DFT results

| crystal | case | functional | remark | thermodynamic threshold (T = 0 K) [eV] |
|---|---|---|---|---|
| gas-phase ion-pair dissociation e⁻ + Ta(O)H → TaH⁺ + O⁻ + e⁻ | - | r²SCAN-D4//ωB97X-D3(BJ) | not checked against measurements; a ground state's spin is unsure | 14.01 |
| gas-phase negative ion formation via e⁻ + TeO2Cl → TeO2⁻ + Cl | - | CCSD(T)//ωB97X-D3(BJ) | not checked against measurements | -1.17 |
| dissociative ionization of gaseous ZnH2 into ZnH + H⁺ + 2 e⁻ by electron impact | - | PBE0-D3(BJ)//ωB97X-D3(BJ) | not checked against measurements | 16.84 |
| gas-phase negative ion formation via e⁻ + MnH(CO)5 → Mn(CO)5⁻ + H | - | r²SCAN-D4//ωB97X-D3(BJ) | not checked against measurements; the double hybrid and the other functionals disagree | -0.02 |
| the gas-phase dissociative electron attachment e⁻ + GaH2Br → GaH2 + Br⁻ | - | B2GP-PLYP-D3(BJ)//ωB97X-D3(BJ) | not checked against measurements | 0.74 |
| loss of H⁻ from FSO3H on gas-phase electron attachment to leave neutral OSFO2 | parent molecule: fluorosulfonic acid | ωB97M-V//ωB97X-D3(BJ) | not checked against measurements | 3.93 |
| the gas-phase dissociative electron attachment e⁻ + tBuBr → CH3CBr(CH2)CH3 + H⁻ | parent molecule: tert-butyl bromide | PBE0-D3(BJ)//ωB97X-D3(BJ) | not checked against measurements | 3.48 |
| dissociative ionization of gaseous TaClBr into TaCl + Br⁺ + 2 e⁻ by electron impact | - | CCSD(T)//ωB97X-D3(BJ) | not checked against measurements; includes a large, rough spin-orbit shift; a ground state's spin is unsure | 16.01 |
| gas-phase dissociative electron attachment e⁻ + ZrCpBr → ZrCp⁻ + Br | - | r²SCAN-D4//ωB97X-D3(BJ) | not checked against measurements | 4.29 |
| gas-phase dissociative ionization e⁻ + SnCl(OEt) → SnCl + OEt⁺ (rearranged) + 2 e⁻ | - | B2GP-PLYP-D3(BJ)//ωB97X-D3(BJ) | not checked against measurements | 9.81 |
| NBr⁺ formation from gas-phase BrNO (e⁻ + BrNO → NBr⁺ + O + 2e⁻) | - | CCSD(T)//ωB97X-D3(BJ) | not checked against measurements | 15.77 |
| the gas-phase dissociative ionization e⁻ + Si2H6 → SiH3⁺ + SiH3 + 2 e⁻ | - | B2GP-PLYP-D3(BJ)//ωB97X-D3(BJ) | not checked against measurements | 11.22 |
| gas-phase dissociative ionization e⁻ + ZnMe(hfac) → ZnMe + hfac⁺ (rearranged) + 2 e⁻ | hfac: hexafluoroacetylacetonato | r²SCAN-D4//ωB97X-D3(BJ) | not checked against measurements | 14.47 |
| gas-phase DEA channel PH2(SiH3) + e⁻ → PH2⁻ + SiH3 | - | CCSD(T)//ωB97X-D3(BJ) | not checked against measurements | 1.77 |
| gas-phase dissociative electron attachment e⁻ + TaMeCl4 → TaCl4⁻ + CH3 | - | ωB97M-V//ωB97X-D3(BJ) | not checked against measurements; a ground state's spin is unsure | 0.36 |
| electron-impact cracking of GaH2(NH3) gas to GaH2⁺ + NH3 + 2e⁻ | - | B2GP-PLYP-D3(BJ)//ωB97X-D3(BJ) | not checked against measurements | 7.65 |
| gas-phase ion-pair formation e⁻ + ZnCl2(NMe3) → ZnCl2⁻ + NMe3⁺ + e⁻ | - | B2GP-PLYP-D3(BJ)//ωB97X-D3(BJ) | not checked against measurements | 7.75 |
| the gas-phase dissociative electron attachment e⁻ + IrCp(CO)(NH3) → IrCp(CO)⁻ + NH3 | - | r²SCAN-D4//ωB97X-D3(BJ) | not checked against measurements | -0.18 |
| gas-phase dissociative electron attachment e⁻ + CF2CFCF2 → CF2=C=CF2 + F⁻ | parent molecule: pentafluoroallyl radical | r²SCAN-D4//ωB97X-D3(BJ) | not checked against measurements | -0.36 |
| dissociative ionization of gaseous CuHF into CuF + H⁺ + 2 e⁻ by electron impact | - | B2GP-PLYP-D3(BJ)//ωB97X-D3(BJ) | not checked against measurements | 14.88 |
| the gas-phase ion-pair formation e⁻ + HfH2Cl2 → HfH2Cl⁺ + Cl⁻ + e⁻ | - | CCSD(T)//ωB97X-D3(BJ) | not checked against measurements | 9.40 |
| the gas-phase dissociative electron attachment e⁻ + SiHClBr2 → SiHClBr + Br⁻ | - | PBE0-D3(BJ)//ωB97X-D3(BJ) | not checked against measurements | 0.59 |
| the gas-phase dissociative electron attachment e⁻ + MoO2ClI → MoOClI⁻ + O | - | B2GP-PLYP-D3(BJ)//ωB97X-D3(BJ) | not checked against measurements | 4.25 |
| the gas-phase dissociative electron attachment e⁻ + GeMeI2 → GeI2⁻ + CH3 | - | ωB97M-V//ωB97X-D3(BJ) | not checked against measurements | -0.48 |